Simulation summary

Compound, Case, Functional, Remark, Energy required to break the bond at T = 0 K [eV]
gas-phase dissociation GeH2(NCMe) → GeH2 + MeCN, NCMe: acetonitrile, r2SCAN-D4//ωB97X-D3(BJ), not checked against measurements, 0.82